DFT results

Si-site P-doped Si3Ge (P-4m2, P/(P+Si) = 0.521%, N_P = 1.9×10²⁰ cm⁻³) (ordered alloy, periodic array of neutral dopants, site beside 4 Si, at the undoped r2SCAN lattice, site symmetry -42m) was studied in DFT (r2SCAN) (remark: not checked against measurements; another form is close in energy, and other methods may prefer it), where its ⟨dNN⟩ around P equals 2.351 angstrom, its P off-centering distance equals 0.00 angstrom and its average bond length of the replaced host atom before doping equals 2.362 angstrom.